DFT results

| crystal | symmetry | system | theory | remark | result |
|---|---|---|---|---|---|
| AlN | - | Li dopant on an Al site (Li_{Al}), charge -1, spin 1/2, about C3v symmetry, nucleus: N with 3 Al at 1.82 to 1.85 Å and 1 Li at 1.95 Å, 3.34 Å from the atom with the most spin, mean of 3 alike | hybrid DFT (HSE06) | - | ¹⁴N Fermi contact hyperfine constant 2.71 MHz; ¹⁴N anisotropic hyperfine constant b (A∥ = a + 2b) 1.83 MHz; site spin magnetisation (Voronoi-cell integration) 0.033 electrons; site-projected net spin of s character (PAW sphere) 0.001 electrons; N_p↑ − N_p↓ in the atom's PAW sphere 0.024 electrons |
| BN | #216 | Mg dopant on a B site (Mg_{B}), charge +1, spin 1, about C3v symmetry, nucleus: N with 4 B at 1.55 to 1.57 Å, 2.37 Å from the atom with the most spin, mean of 6 alike | hybrid DFT (HSE06) | probably depends on the cell's size | ¹⁴N Fermi contact hyperfine constant 1.82 MHz; ¹⁴N anisotropic hyperfine constant b (A∥ = a + 2b) 1.81 MHz; e²Qq/h (¹⁴N) 0.39 MHz; η_Q 0.06; site spin magnetisation (Voronoi-cell integration) 0.058 electrons; site-projected net spin of s character (PAW sphere) 0.002 electrons |
| GaN | - | complex formed by a Ga vacancy and a Sn dopant on a Ga site (V_{Ga}–Sn_{Ga}), charge +1, spin 3/2, about Cs symmetry, nucleus: N with 3 Ga at 1.93 to 1.94 Å, with the most spin, mean of 2 alike | PBEsol on HSE06 geometries | the ground state is unsure | ¹⁴N Fermi contact hyperfine constant 8.25 MHz; ¹⁴N anisotropic hyperfine constant b (A∥ = a + 2b) 10.5 MHz; e²Qq/h (¹⁴N) 2.93 MHz; site spin magnetisation (Voronoi-cell integration) 0.710 electrons |